crystal; symmetry; theory; result
CuGaGeTe4; I-4, no. 82; r2SCAN+rVV10; distance to the next valence band 0.00 eV
NaLi3ZnTeO6; C2; r²SCAN; "quadrupole coupling size (Zn) 9.14 MHz; highest NQR line (Zn) 2.46 MHz; field gradient Vzz (Te) -1.13 ×10²¹ V/m²; field gradient's asymmetry (Te) 0.05"
Co3Pt; Cmmm, no. 65; r²SCAN; "resistivity times mean free path along worst axis 9.32 ×10⁻¹⁶ Ω m²; spin polarisation of current 42 %"
Ca2NpVO6; P21/c, no. 14; r2SCAN+U; "site moments (Np) 1.90 μB; site moments (V) 1.47 μB"
Pb2TiF8; C2/m, no. 12; r²SCAN; "hole mass (normal to the ab plane) 0.79 m_e; hole mass (along b) 2.6 m_e; hole mass (along a) 3.2 m_e"
Sr2GdWO6; C2/m, no. 12; r2SCAN+U; "energy above hull 32 meV/atom; density 7.11 g/cm³"
MgNiSi; P4/nmm; r²SCAN; "colour CIELAB (L*) 71; colour CIELAB (a*) 3; colour CIELAB (b*) 9; colour CIELAB (C*) 9"
BaFe(SeO4)2; P-1, no. 2; r2SCAN+U; "field gradient Vzz (Se) -0.77 ×10²¹ V/m²; field gradient's asymmetry (Se) 0.98"
Cs3Tl2NpCl9; P-3m1; HSE06; calculated band gap 1.64 eV
C40H24F4N2O8Rh2; P-1; r2SCAN + spin-orbit coupling; "valence spin splitting 0.00 meV; valence spin splitting coefficient α 0.00 eV Å; conduction spin splitting 0.00 meV; conduction spin splitting coefficient α 0.00 eV Å"
ErPtSi; Pnma, no. 62; r²SCAN; formation energy -1.31 eV/atom
Nb2AuSn; I4/mmm; r²SCAN; "mean Bader basin volume (Nb) 15.8 Å³; mean Bader basin volume (Au) 22.1 Å³; mean Bader basin volume (Sn) 19.4 Å³"